DFT results

We ran r2SCAN+rVV10 on MnAs(10-10) [P63/mmc] on a Cu(100) [Fm-3m] substrate and found that its work of separation is 2.01 J/m^2, its shortest nearest-neighbour distance across the interface is 2.29 Å and its contact potential across the interface is 0.297 eV. When AlO2H(100) [Pnma] deposited on CaAl4O7(100) [C2/c] is calculated with r2SCAN+rVV10 with HSE06 band edges, the Ev(AlO2H) - Ev(CaAl4O7) is -0.484 eV and the Ec(AlO2H) - Ec(CaAl4O7) is 1.49 eV.